Calculated properties

compound  functional  remark  transition-state energy relative to the adsorbed reactant [eV]  E_TS relative to the gas-phase reactant [eV]
the reaction CH3Br* → CH3* + Br* on Sc/Si-terminated ScSi(010) (axes c < a < b)  r2SCAN+rVV10//rev-vdW-DF2  the same calculation in rev-vdW-DF2 missed its lab check  0.04  -0.69